DFT results

| crystal | space group | case | method | remark | result |
|---|---|---|---|---|---|
| bare Mo(110) | - | C atom (in C8H10O2Ru; bonded to O and Ru, and to 3 Mo of the surface; one of 2 alike) of the adsorbed product of the step Ru(dmbd)(CO)3 → Ru(dmbd)(CO)2* + CO* (dmbd = 2,3-dimethylbutadiene), coverage 0.89 per nm² | r²SCAN+rVV10 | the product may have lower forms | C–O bond length 1.34 Å; C–Ru bond length 2.03 Å; shortest adsorbate–surface C–Mo distance 2.17 Å; length of the longest bond from carbon to surface molybdenum 2.31 Å; z coordinate relative to the highest non-hydrogen atom of the slab without adsorbate 1.4 Å |
| dried amorphous SiO2, with strained, exposed Si and 1.4 free OH per nm² | - | C atom (in C5H7O2; bonded to O and 2 C; one of 2 alike) of reacted acetylacetone (enol) (split into C5H7O2 (on Si) and H (on O)), coverage 0.69 per nm² | r²SCAN+rVV10 | one small patch, and a learned potential made the glass; the surface is metastable, as it has a lower form; other products may be lower | C–O bond length 1.27 Å; length of the shortest carbon–carbon bond 1.41 Å; maximum bond distance r_max(C–C) 1.49 Å; z coordinate relative to the highest non-hydrogen atom of the slab without adsorbate -0.2 Å |
| bare (111)-oriented iridium surface | - | C atom (in CO; bonded to O, and to Ir of the surface; one of 2 alike) of reacted Cr(CO)6 (split into C4CrO4 (on Ir) and 2 × CO (on Ir)), areal coverage of 0.98 per square nanometer | r²SCAN+rVV10 | other products may be lower | C–O bond length 1.15 Å; bond length between adsorbate C and surface Ir 1.84 Å; z coordinate relative to the highest non-hydrogen atom of the slab without adsorbate 2.1 Å |
| monoclinic HfO2 | P21/c | Lu-C pair (Lu_Hf–C_O), C1-symmetric defect at the 3-fold O site, q = +2 | r2SCAN | - | smallest bond length r(C–O) at the defect centre 1.373 Å; total spin magnetic moment 1 Bohr magnetons |
| Ru(0001), with a quarter layer of O in hcp hollows (2×2) | - | C atom (bonded to O and W, and to 3 Ru of the surface; one of 3 alike) of intact adsorbed W(CO)6, coverage 0.99 per nm² | r²SCAN+rVV10 | at best metastable, as a reacted form is lower | C–O bond length 1.24 Å; C–W bond length 2.09 Å; shortest adsorbate–surface C–Ru distance 2.17 Å; length of the longest bond from carbon to surface ruthenium 2.28 Å; z coordinate relative to the highest non-hydrogen atom of the slab without adsorbate 0.5 Å |